Q: What does G0W0 from r²SCAN give for trirutile NiSb2O6 (start: r²SCAN)?
A: The splitting of the conduction edge between the spins by G0W0 from r2SCAN is 0.00 eV and the splitting of the valence edge between the spins by G0W0 from r2SCAN is 0.00 eV.